Computed values

Q: What does RPBE ΔSCF on r2SCAN+rVV10 geometries give for a surface Cu atom (bonded to 9 Cu, and to W of the adsorbate; 0.3 Å below the adsorbate-free surface's top heavy atom) beside the adsorbed product of the step WCl5 → WCl4* + Cl* on pristine Cu(100) (adsorbed at a surface density of 0.99 × 10¹⁴ per cm²) (remark: its lab check passed, but had no case like this; may be in another magnetic state; the product may have lower forms)?
A: The BE(Cu 2p3/2) relative to the Fermi edge with single-line experimental calibration is 932.96 eV and the Cu 2p3/2 BE shift from the substrate signal is 0.15 eV.